ZrPdIn2, (001) film, about 10 Å thick (on the ordered crystal's own axes) by DFT (PBEsol) → work function 4.13 eV